Simulation summary

We ran DFT-PBEsol on Y2Ir2Li [Immm, no. 71] and found that its heat of formation is -0.6 eV/atom.

We ran LAK on B5N4P [I-4, no. 82] (remark: doubtful: it includes the strain energy of another functional's geometry) and found that its heat of formation is -0.7 eV/atom.

When AuCuIn2Se4 [I-4, no. 82] is calculated with SCAN+rVV10, the heat of formation is -0.4 eV/atom.

We ran r2SCAN+D3(BJ) on Zn3InGaO6 [R3m, no. 160] and found that its heat of formation is -1.8 eV/atom.

We ran DFT (r2SCAN) on CuAgCdSnS2Se2 [P1] and found that its heat of formation is -0.5 eV/atom.

We ran DFT (r2SCAN) on Lu4N2S2Se [C2/m, no. 12] and found that its heat of formation is -2.1 eV/atom.

We ran HSE06+D3(BJ) on Bi4SOSe2Cl4 [Cm, no. 8] and found that its heat of formation is -0.8 eV/atom.

When Cd5HgS2Te4 [P3m1, no. 156] is calculated with WC (remark: doubtful: it includes the strain energy of another functional's geometry), the heat of formation is -0.4 eV/atom.

We ran SevenNet-0+D3(BJ) (machine-learned potential) on GaBrI2 [P-1] and found that its heat of formation is -0.9 eV/atom.

When BeMgGe2As4 [I-42m] is calculated with PET-OMAD-S (machine-learned potential), the heat of formation is -0.2 eV/atom.

We ran DFT (r2SCAN) on AgInSeTe [I212121] and found that its heat of formation is -0.4 eV/atom.

When LaPt4Pd [F-43m] is calculated with DFT-PBEsol, the heat of formation is -0.6 eV/atom.

We ran AM05 on Rb2PbF2Cl2 [I4/mmm] (remark: doubtful: it includes the strain energy of another functional's geometry) and found that its heat of formation is -2.1 eV/atom.

When Cs2RbTlCl4 [I4/mmm, no. 139] is calculated with DFT-PBEsol, the heat of formation is -1.7 eV/atom.

We ran DFT (LDA) on MgLu3O [Pm-3m, no. 221] and found that its heat of formation is -1.3 eV/atom.

We ran MACE-MPA-0 (machine-learned potential) on Sr2PdAl2Ga [P-6m2, no. 187] and found that its heat of formation is -0.5 eV/atom.

We ran LAK on Cd2Hg2ZnS5 [R3m] (remark: doubtful: it includes the strain energy of another functional's geometry) and found that its heat of formation is -0.6 eV/atom.

When HfTi3 [P4/mmm, no. 123] is calculated with hybrid DFT (HSE06), the heat of formation is 0.1 eV/atom.

We ran TPSS on Al3NPAs [P3m1] and found that its heat of formation is -0.5 eV/atom.

We ran DFT (r2SCAN) on Hg3ZnSe3Te [R3m, no. 160] and found that its heat of formation is -0.4 eV/atom.

We ran hybrid DFT (HSE06) on HgBe4S5 [I-4m2, no. 119] and found that its heat of formation is -1.0 eV/atom.

We ran hybrid DFT (HSE06) on Sr2CuGa [R3m, no. 160] and found that its heat of formation is -0.2 eV/atom.

When WRuNi2 [I-4m2, no. 119] is calculated with r2SCAN+rVV10, the heat of formation is 0.0 eV/atom.

We ran WC on CdGa2Te2Se2 [C2, no. 5] (remark: doubtful: it includes the strain energy of another functional's geometry) and found that its heat of formation is -0.4 eV/atom.

When La2Zn3Al [Cm] is calculated with DFT (r2SCAN), the heat of formation is -0.4 eV/atom.

When CdMg2Zn2STe4 [Cm] is calculated with hybrid DFT (HSE06), the heat of formation is -0.8 eV/atom.

When Ba3NiO4 [R-3c, no. 167] is calculated with r2SCAN+rVV10, the heat of formation is -2.4 eV/atom.

When Zr4CoPd [P4/mmm, no. 123] is calculated with hybrid DFT (HSE06), the heat of formation is -0.4 eV/atom.

When BaCdBiH [P3m1] is calculated with r2SCAN-L, the heat of formation is -0.6 eV/atom.

When Ta3NbC2N2 [Pmm2] is calculated with PET-OMat-S (machine-learned potential), the heat of formation is -0.7 eV/atom.

We ran hybrid DFT (HSE06) on Y2Rh2PbSi [Imma, no. 74] and found that its heat of formation is -0.9 eV/atom.

We ran hybrid DFT (HSE06) on Heusler MnCu2Sb and found that its heat of formation is 0.1 eV/atom.